formula & symmetry & method & result \\
\hline
Ir2Ga & P2/m & DFT (r2SCAN) & density 17.89 g/cm³; energy above competing phases 32 meV/atom; cohesive energy 5.96 eV/atom; states at Fermi level 0.44 per eV per atom \\
Ag8Ru8O27 (silver ruthenium oxide) & P1, #1 & DFT (r2SCAN) & density 6.93 g/cm³; energy above competing phases 15 meV/atom; cohesive energy 4.23 eV/atom; states at Fermi level 0.33 per eV per atom \\
CuSr2O2I2 & P4/mnc, #128 & r2SCAN+U+rVV10 & density 5.12 g/cm³; energy above competing phases 12 meV/atom \\
Ti5TaO3 (titanium tantalum oxide) & P31m, #157 & DFT (r2SCAN) & density 7.00 g/cm³; energy above competing phases 108 meV/atom; cohesive energy 6.27 eV/atom; states at Fermi level 0.42 per eV per atom \\